{"compound": "a-InGaZnO₄ (cooling rate 3 K/ps)", "system": "Ga atom (bonded to 5 O; 2.85 Å from the defect) at an O vacancy holding two H (charge +2; as one H on metal and a hydroxyl; the missing O was bonded to 1 In, 1 Ga and 2 Zn; nearest metals Ga at 1.9 Å, Zn at 2.1 Å, Zn at 2.5 Å, In at 2.6 Å and Ga at 3.5 Å)", "method": "r2SCAN", "remark": "not checked against measurements; a learned potential made the glass; includes a lasting rearrangement of the glass; without the cell's charged background, about 0.2 eV higher per unit of positive charge; with the core hole its sign may differ", "initial-state Ga 1s binding energy relative to the average for gallium in the defect-free film [eV]": -0.16, "defect-induced initial-state shift in the Ga 1s binding energy of the same atom [eV]": 0.45}